HSE06 gives a vacancy of As next to a vacancy of Ga in zinc-blende GaAs [F-43m] (charge +1, spin 1/2, about Cs symmetry, nucleus: As with 3 Ga at 2.41 to 2.44 Å, 3.63 Å from the atom with the most spin, mean of 2 alike) (remark: sensitive to the k-mesh; the isotropic part lacks core polarization; in a test radical the isotropic part was over 25% off the all-electron value) a principal ⁷⁵As hyperfine value (smallest in size) of 113 MHz, a principal ⁷⁵As hyperfine value (middle in size) of 115 MHz and a principal ⁷⁵As hyperfine value (largest in size) of 166 MHz.